Calculated properties

Q: What does PET-OMat-S (machine-learned potential) give for a neutral Mn-on-Pt antisite defect in Nb2Mn3Pt (R-3m) (supercell size: 24 atoms, reference: pure elements)?
A: The formation energy E_f is 0.85 eV.

Q: What does PET-OMat-S (machine-learned potential) give for the (11-20) facet of CsICl6 (R-3m) (10.0 Å thick)?
A: The surface energy is 0.01 J m⁻².

Task: estimate the HSE06 result for the (100) facet of Ba2Sr6Ca (C2/m) (12.5 Å thick).
Answer: theoretical Eg 0.00 eV

Q: What does r2SCAN give for the (001) facet of epsilon-FeSi-type NiSi (8.9 Å thick)?
A: The vacuum work function is 4.80 eV.
Experiment gives NiSi (Pnma) a work function of 4.84 eV.

Task: estimate the r2SCAN result for the (100) facet of WTiO4 (P21212) (7.0 Å thick) (remark: doubtful: the average over energy may be far from the value at the Fermi level itself, and can even change the other way).
Answer: D(E) averaged from about 0.2 eV below to about 0.2 eV above EF 0.548 states/eV per atom

Q: What does r2SCAN give for a neutral Al-on-Pb antisite defect (site 2 of 2) in NaAlPb2O6 (R3) (calculated in a cell of 40 atoms)?
A: The theoretical largest eigenvalue gap in the neighborhood of the Fermi level is 0.566 eV and the theoretical E_LUMO − E_HOMO is 0.104 eV.

Task: estimate the LDA result for a neutral H interstitial in beta-CaB2H8 (P42/m) (supercell size: 44 atoms, reference: pure elements) (remark: doubtful: it includes the strain energy of another functional's geometry).
Answer: formation energy E_f 2.25 eV

Task: estimate the r2SCAN result for a Sb dopant on a Te site in Sr2OTe (Cmcm) (1 out of 8).
Answer: ΔE_sub 2.23 eV

Q: What does r2SCAN give for the (100) surface of Sc2Ti2Sn2O (I4/mmm) (4.1 Å film)?
A: The D(E) averaged from about 0.2 eV below to about 0.2 eV above EF is 1.002 states/eV per atom.

Q: What does mBJ give for a Ga dopant on a Ti site in LiNbO3-type MgTiO3 (1 out of 8)?
A: The cell spin magnetic moment is 1 μB and the largest local spin magnetic moment μ_spin is 0.282 μB.

Q: What does optB88-vdW give for LaRh2P2 (I4/mmm) (remark: doubtful: it includes the strain energy of another functional's geometry)?
A: The ΔEf is -1.10 eV/atom.

Q: What does rVV10 give for a neutral O vacancy (site 4 of 4) in HFeO2 (P1) (32-atom cell, from the pure elements)?
A: The formation energy E_f is 3.72 eV.

Q: What does LDA give for the (10-10) facet of CdGa2HfO6 (P-3m1) (8.9 Å thick)?
A: The theoretical min. direct gap is 1.403 eV.

Q: What does HSE06 give for MnCo3 (P-6m2) (remark: doubtful: it includes the strain energy of another functional's geometry)?
A: The ΔEf is 0.37 eV/atom.

Task: estimate the r2SCAN+rVV10 result for a neutral Co-on-Al antisite defect in CoAl2TeO8 (Cmmm) (calculated in a cell of 24 atoms).
Answer: cell spin magnetic moment 2 μB and largest local spin magnetic moment μ_spin 0.652 μB

Q: What does optB88-vdW give for a W dopant on a Ta site in AlB2-type TaB2 (1 out of 8)?
A: The D(E) averaged from about 0.4 eV below to about 0.4 eV above EF is 0.323 states/eV per atom.